DFT results

DFT (r2SCAN) run on Li3Y3MnS8 (R-3m) finished: electron effective mass for density of states calculations = 0.92 mₑ, Nc at 300 K = 2.2e+19 cm^-3, energy of the next same-spin conduction band above the lowest conduction band = 0.33 eV, hole effective mass = 1.2 mₑ, hole DOS mass mdh = 3.4 mₑ, effective density of states for holes at T = 300 K = 1.6e+20 cm^-3
r2SCAN+rVV10 run on Na2HgIn2Br6 (sodium mercury indium bromide) (C2/m) finished: electron effective mass for density of states calculations = 0.57 mₑ, Nc at 300 K = 1.1e+19 cm^-3, spacing of the two lowest CBs = 1.03 eV, hole effective mass = 2.4 mₑ, hole DOS mass mdh = 4.6 mₑ, effective density of states for holes at T = 300 K = 2.4e+20 cm^-3
DFT (r2SCAN) run on Sr2SnS5 (strontium tin sulfide) (P2_12_12) finished: electron effective mass for density of states calculations = 0.44 mₑ, Nc at 300 K = 7.4e+18 cm^-3, spacing of the two lowest CBs = 0.14 eV, hole effective mass = 5.9 mₑ, hole DOS mass mdh = 5.1 mₑ, effective density of states for holes at T = 300 K = 2.9e+20 cm^-3
DFT (r2SCAN) run on intermetallic NaSn (I4_1/acd) finished: electron effective mass for density of states calculations = 1.6 mₑ, Nc at 300 K = 5.1e+19 cm^-3, spacing of the two lowest CBs = 0.00 eV, hole effective mass = 0.26 mₑ, hole DOS mass mdh = 0.40 mₑ, effective density of states for holes at T = 300 K = 6.2e+18 cm^-3
r2SCAN+U run on Cu3TiO4 (copper titanium oxide) (P2_1/c) finished: electron effective mass for density of states calculations = 9.2 mₑ, Nc at 300 K = 7e+20 cm^-3, energy of the next same-spin conduction band above the lowest conduction band = 0.00 eV, hole effective mass = 3.0 mₑ, hole DOS mass mdh = 6.1 mₑ, effective density of states for holes at T = 300 K = 3.8e+20 cm^-3
r2SCAN+U run on MoSbO5 (P21/c) finished: electron effective mass for density of states calculations = 4.5 mₑ, Nc at 300 K = 2.4e+20 cm^-3, energy of the next same-spin conduction band above the lowest conduction band = 0.01 eV, hole effective mass = 14 mₑ, hole DOS mass mdh = 9.1 mₑ, effective density of states for holes at T = 300 K = 6.8e+20 cm^-3
r2SCAN+rVV10 run on LaYSe3 (lanthanum yttrium selenide) (Pmmn) finished: electron effective mass for density of states calculations = 0.44 mₑ, Nc at 300 K = 7.3e+18 cm^-3, spacing of the two lowest CBs = 0.74 eV, hole effective mass = 0.55 mₑ, hole DOS mass mdh = 2.2 mₑ, effective density of states for holes at T = 300 K = 8.2e+19 cm^-3
r2SCAN+rVV10 run on Cs2LiGaCl6 (P-3m1) finished: electron effective mass for density of states calculations = 0.99 mₑ, Nc at 300 K = 2.5e+19 cm^-3, spacing of the two lowest CBs = 2.94 eV, hole effective mass = 2.7 mₑ, hole DOS mass mdh = 2.4 mₑ, effective density of states for holes at T = 300 K = 9.1e+19 cm^-3
r2SCAN+rVV10 run on Cs4RbK3H8 (cesium rubidium potassium hydride) (R-3m) finished: electron effective mass for density of states calculations = 0.67 mₑ, Nc at 300 K = 1.4e+19 cm^-3, spacing of the two lowest CBs = 0.02 eV, hole effective mass = 1.0 mₑ, hole DOS mass mdh = 1.2 mₑ, effective density of states for holes at T = 300 K = 3.3e+19 cm^-3
r2SCAN+rVV10 run on K2Cu2SeS (Amm2) finished: electron effective mass for density of states calculations = 0.63 mₑ, Nc at 300 K = 1.3e+19 cm^-3, spacing of the two lowest CBs = 0.31 eV, hole effective mass = 0.63 mₑ, hole DOS mass mdh = 2.4 mₑ, effective density of states for holes at T = 300 K = 9.2e+19 cm^-3
DFT (r2SCAN) run on CuCo2FeCr8S16 (R3m) finished: electron effective mass for density of states calculations = 4.5 mₑ, Nc at 300 K = 2.4e+20 cm^-3, energy of the next same-spin conduction band above the lowest conduction band = 0.00 eV, exchange splitting between the conduction band minima of the two spin channels = 0.66 eV, hole effective mass = 0.76 mₑ, hole DOS mass mdh = 0.98 mₑ
DFT (r2SCAN) run on NaPuWO4(SeO4) (I-4) finished: electron effective mass for density of states calculations = 1.8 mₑ, Nc at 300 K = 6e+19 cm^-3, energy of the next same-spin conduction band above the lowest conduction band = 0.21 eV, exchange splitting between the conduction band minima of the two spin channels = 0.87 eV, hole effective mass = 24 mₑ, hole DOS mass mdh = 13 mₑ
r2SCAN+U run on MgMo2O4 (magnesium molybdenum oxide) (Fd-3m) finished: electron effective mass for density of states calculations = 0.52 mₑ, Nc at 300 K = 9.4e+18 cm^-3, energy of the next same-spin conduction band above the lowest conduction band = 0.25 eV, hole effective mass = 2.5 mₑ, hole DOS mass mdh = 2.3 mₑ, effective density of states for holes at T = 300 K = 8.7e+19 cm^-3
DFT (r2SCAN) run on Li2SrCrN3 (Pbca) finished: electron effective mass for density of states calculations = 5.7 mₑ, Nc at 300 K = 3.4e+20 cm^-3, spacing of the two lowest CBs = 0.00 eV, hole effective mass = 3.3 mₑ, hole DOS mass mdh = 3.5 mₑ, effective density of states for holes at T = 300 K = 1.7e+20 cm^-3
r2SCAN+rVV10 run on intermetallic Rb3K2AuBi2 (R-3m) finished: electron effective mass for density of states calculations = 0.17 mₑ, Nc at 300 K = 1.8e+18 cm^-3, spacing of the two lowest CBs = 1.43 eV, hole effective mass = 1.8 mₑ, hole DOS mass mdh = 3.5 mₑ, effective density of states for holes at T = 300 K = 1.6e+20 cm^-3
r2SCAN+rVV10 run on CsRbCl6 (P2/m) finished: electron effective mass for density of states calculations = 5.8 mₑ, Nc at 300 K = 3.5e+20 cm^-3, spacing of the two lowest CBs = 0.11 eV, hole effective mass = 7.0 mₑ, hole DOS mass mdh = 7.3 mₑ, effective density of states for holes at T = 300 K = 5e+20 cm^-3